DFT results

formula  case  method  remark  result
MoS2 (2H polytype, P63/mmc) containing 7.7×10²⁰ Ti atoms per cm³ on 4.17% of its Mo lattice sites  layered bulk, neutral dopants in a periodic supercell, undoped r2SCAN+rVV10 lattice parameters, without SOC  HSE06 on r2SCAN+rVV10 geometries  not checked against measurements  K conduction valley energy referenced to the CBM in the undoped host 0.001 eV; change upon doping in the energy offset of the K conduction valley from the CBM 0.008 eV
MoTe2 (2H polytype, P63/mmc) containing 5.4×10²⁰ Ru atoms per cm³ on 4.17% of its Mo lattice sites  bulk, neutral dopants in a periodic supercell, pristine r2SCAN+rVV10 lattice constants, C2v site symmetry, SOC neglected  TASK on r2SCAN+rVV10 geometries  not checked against measurements; another form is close in energy, and other methods may prefer it  K conduction valley energy referenced to the CBM in the undoped host 0.027 eV; change upon doping in the energy offset of the K conduction valley from the CBM 0.006 eV; Ev − Ev,K (undoped host) 0.040 eV; Δ depth of the K valence valley below the valence band edge, doped vs. undoped 0.001 eV
MoTe2 (2H polytype, P63/mmc) containing 5.4×10²⁰ Zr atoms per cm³ on 4.17% of its Mo lattice sites  bulk, neutral dopants in a periodic supercell, pristine r2SCAN+rVV10 lattice constants, C2v site symmetry, SOC neglected  r2SCAN on r2SCAN+rVV10 geometries  not checked against measurements; another form is close in energy, and other methods may prefer it; its carriers are neither clearly free nor bound  K conduction valley energy referenced to the CBM in the undoped host 0.139 eV; change upon doping in the energy offset of the K conduction valley from the CBM 0.020 eV; Ev − Ev,K (undoped host) 0.071 eV